When Ca2ScAgO4 (calcium scandium silver oxide) in P4/mmm is calculated with HSE06+BSE, the binding energy of the lowest zero-momentum exciton is 0.765 eV.

When F3 O4 P1 Pb3 in P1 is calculated with HSE06+BSE, the binding energy of the lowest zero-momentum exciton is 0.741 eV, the E_opt (first bright exciton) is 4.449 eV and the n(589 nm) with excitonic effects is 2.011.

We ran G0W0+BSE on Br2 Cl1 La1 in Cmcm (remark: doubtful) and found that its binding energy of the lowest zero-momentum exciton is 0.884 eV, its E_opt (first bright exciton) is 5.040 eV and its n(589 nm) with excitonic effects is 1.924.

When Cs1 K2 O4 Sb1 in I-42m (at 5 GPa) is calculated with HSE06+BSE, the binding energy of the lowest zero-momentum exciton is 1.731 eV, the E_opt (first bright exciton) is 3.707 eV and the n(589 nm) with excitonic effects is 1.815.